Computed values

At the CCSD(T)//PBE0-D3(BJ) level, the gas-phase reaction SbCl3(thf) → SbCl3 + THF (thf: tetrahydrofuran) (remark: not checked against measurements; a ligand is only loosely held) shows a bond dissociation enthalpy at 298 K of 43.3 kJ/mol.
According to ωB97M(2)//PBE0-D3(BJ), the gas-phase reaction InMe2(NHEt) → InMe2 + NHEt (remark: not checked against measurements) has a bond dissociation enthalpy at 298 K of 297.6 kJ/mol.
At the ωB97M-V//PBE0-D3(BJ) level, the gas-phase reaction Al(iBu)Cl2 → AlCl2 + iBu (remark: not checked against measurements) shows a bond dissociation enthalpy at 298 K of 343.1 kJ/mol, a Gibbs energy of reaction at 298 K and 1 bar of 289 kJ/mol, a Gibbs energy of reaction at 500 K and 1 bar of 251 kJ/mol and a Gibbs energy of reaction at 700 K and 1 bar of 212 kJ/mol.
At the ωB97M-V//PBE0-D3(BJ) level, the gas-phase reaction Zr(NHEt)(NMe2)3 → Zr(NMe2)3 + NHEt (remark: not checked against measurements) shows a bond dissociation enthalpy at 298 K of 391.1 kJ/mol, a Gibbs energy of reaction at 298 K and 1 bar of 340 kJ/mol, a Gibbs energy of reaction at 500 K and 1 bar of 303 kJ/mol and a Gibbs energy of reaction at 700 K and 1 bar of 266 kJ/mol.
According to ωB97M(2)//PBE0-D3(BJ), the gas-phase reaction PbBr3 → PbBr2 + Br has a bond dissociation enthalpy at 298 K of 73.6 kJ/mol.
According to ωB97M(2)//PBE0-D3(BJ), the gas-phase reaction ZrI2 → ZrI + I (remark: not checked against measurements; a ground state's spin is unsure; spin-orbit coupling is treated only roughly) has a bond dissociation enthalpy at 298 K of 386.0 kJ/mol.
At the CCSD(T)//PBE0-D3(BJ) level, the gas-phase reaction B(vinyl)3 → B(vinyl)2 + vinyl (remark: not checked against measurements) shows a bond dissociation enthalpy at 298 K of 458.4 kJ/mol.
At the PBE0-D3(BJ) level, the gas-phase reaction Zr(NMe2)(OMe)3 → Zr(NMe2)(OMe)2 + OMe (remark: not checked against measurements) shows a bond dissociation enthalpy at 298 K of 445.2 kJ/mol and a reaction entropy at 298 K and 1 bar of 164 J/(mol K).
According to ωB97M(2)//PBE0-D3(BJ), the gas-phase reaction AlH2Br → AlHBr + H (remark: not checked against measurements) has a bond dissociation enthalpy at 298 K of 350.1 kJ/mol.
According to ωB97M(2)//PBE0-D3(BJ), the gas-phase reaction TaHCl4 → TaCl4 + H (remark: not checked against measurements) has a bond dissociation enthalpy at 298 K of 245.5 kJ/mol.
At the r²SCAN-D4//PBE0-D3(BJ) level, the gas-phase reaction AlMe2(NH2) → AlMe(NH2) + Me (remark: not checked against measurements) shows a bond dissociation enthalpy at 298 K of 323.8 kJ/mol.
According to PBE0-D3(BJ), the gas-phase reaction Ge(thd)2 → Ge(thd) + thd (thd: 2,2,6,6-tetramethyl-3,5-heptanedionato) (remark: not checked against measurements) has a bond dissociation enthalpy at 298 K of 349.2 kJ/mol and a reaction entropy at 298 K and 1 bar of 225 J/(mol K).
At the PBE0-D3(BJ) level, the gas-phase reaction TaF4Br → TaF4 + Br shows a bond dissociation enthalpy at 298 K of 341.3 kJ/mol and a reaction entropy at 298 K and 1 bar of 135 J/(mol K).
According to ωB97M(2)//PBE0-D3(BJ), the gas-phase reaction MoCl3(NMe2)2 → MoCl2(NMe2)2 + Cl (remark: a ground state's spin is unsure) has a bond dissociation enthalpy at 298 K of 275.2 kJ/mol.
At the ωB97M-V//PBE0-D3(BJ) level, the gas-phase reaction LaCl3(PMe3) → LaCl3 + PMe3 (remark: not checked against measurements) shows a bond dissociation enthalpy at 298 K of 114.1 kJ/mol, a Gibbs energy of reaction at 298 K and 1 bar of 66 kJ/mol, a Gibbs energy of reaction at 500 K and 1 bar of 30 kJ/mol and a Gibbs energy of reaction at 700 K and 1 bar of -6 kJ/mol.
According to ωB97M-V//PBE0-D3(BJ), the gas-phase reaction Al(OSiMe3)3 → Al(OSiMe3)2 + OSiMe3 (remark: not checked against measurements) has a bond dissociation enthalpy at 298 K of 568.9 kJ/mol, a Gibbs energy of reaction at 298 K and 1 bar of 509 kJ/mol, a Gibbs energy of reaction at 500 K and 1 bar of 465 kJ/mol and a Gibbs energy of reaction at 700 K and 1 bar of 421 kJ/mol.